Simulation summary

At the r2SCAN with the coupling to phonons level, tetragonal Cu5S4 (space group I-42m, #121) shows a linear specific heat coefficient at the r2SCAN level of 17.35 mJ/(mol K²).
At the r2SCAN with the coupling to phonons level, tetragonal BaIrGe3 (space group I4mm, #107) shows a linear specific heat coefficient at the r2SCAN level of 5.43 mJ/(mol K²).
According to r2SCAN with the coupling to phonons, orthorhombic Ba3Ag2Au3 (space group Cmcm, #63) has a linear specific heat coefficient at the r2SCAN level of 10.13 mJ/(mol K²).
According to r2SCAN with the coupling to phonons, rhombohedral Sn4P3 (space group R-3m, #166) has a linear specific heat coefficient at the r2SCAN level of 6.35 mJ/(mol K²).